Calculated properties

| Crystal | Symmetry | Case | Method | Remark | Result |
|---|---|---|---|---|---|
| CuAl | C2/m, no. 12 | stoichiometric, monoclinic cell with β = 125° | RPBE + transition-state theory with r2SCAN vibrations | the same calculation in r2SCAN missed its lab check on diffusion in compounds; leaves out a mechanism that could be faster; a lower path may exist | Arrhenius activation energy at 300 °C of the net-transport (not tracer) diffusivity of Cu (along c) 1.46 eV; log10 of the net-transport (not tracer) diffusivity of Cu in cm²/s at 100 °C (along c) -21.1; log10 of the net-transport (not tracer) diffusivity of Cu in cm²/s at 300 °C (along c) -14.2; log10 of the net-transport (not tracer) diffusivity of Cu in cm²/s at 400 °C (along c) -12.3 |
| Cu₃Al | Pmmn, no. 59 | Al-rich by 0.2 at.%, lattice parameter a smaller than b | r2SCAN + transition-state theory with r2SCAN vibrations | this method missed its lab check on diffusion in compounds; leaves out a mechanism that could be faster; a lower path may exist | Arrhenius activation energy at 300 °C of the net-transport (not tracer) diffusivity of Cu (along a) 1.83 eV; log10 of the net-transport (not tracer) diffusivity of Cu in cm²/s at 100 °C (along a) -26.8; log10 of the net-transport (not tracer) diffusivity of Cu in cm²/s at 300 °C (along a) -18.2; log10 of the net-transport (not tracer) diffusivity of Cu in cm²/s at 400 °C (along a) -15.8; prefactor of the net-transport (not tracer) diffusivity of Cu (along a) 0.009 cm²/s; activation volume of the net-transport (not tracer) diffusivity of Cu (along a) 0.83 atomic volumes |
| CuAl₂ | I4/mcm, no. 140 | 0.2 at.% Cu-rich | PBEsol + transition-state theory with r2SCAN vibrations | the same calculation in r2SCAN missed its lab check on diffusion in compounds; a lower path may exist | Arrhenius activation energy at 300 °C of the net-transport (not tracer) diffusivity of Cu (along c) 1.40 eV; log10 of the net-transport (not tracer) diffusivity of Cu in cm²/s at 100 °C (along c) -20.6; log10 of the net-transport (not tracer) diffusivity of Cu in cm²/s at 300 °C (along c) -14.0; log10 of the net-transport (not tracer) diffusivity of Cu in cm²/s at 400 °C (along c) -12.2 |